First-principles data

r²SCAN+rVV10 gives MoO2Cl2 adsorbed on a full inhibitor layer of 3-hexyne (bound by hexyne + H* → C6H11*; 2.5 per nm²), less one molecule per cell, on amorphous HfO₂ with 6.7 OH/nm² (1.19 nm² supercell) (remark: one patch of a glass that a learned potential made) a shortest distance from the molecule's O to the surface's Hf of 2.29 Å, a shortest distance from the molecule's Mo to the surface's O of 2.03 Å, a height of the precursor's Mo above the undisturbed layer's top heavy atom of -2.6 Å and a net Bader charge of the adsorbed molecule of -0.26 e.